formula, symmetry, method, "ΔE_valley (VBM, r2SCAN) [meV]"
rhombohedral LiAg2IrF6, "R-3, rhombohedral", r²SCAN with spin-orbit coupling, 0.000